polar o-HfO₂ with 3.12% of the cations replaced by Mg and 1.56% of the O sites left vacant as compensation, ε_xx = ε_yy = +2% referred to the polar phase's (111) plane, this phase's own lowest-energy orientation, one SQS realization, Hf₃₁MgO₆₃ | r2SCAN+rVV10 | average AIM (Bader) charge of Mg: 1.77 e | average AIM (Bader) charge of Hf: 2.73 e | average AIM (Bader) charge of O: -1.37 e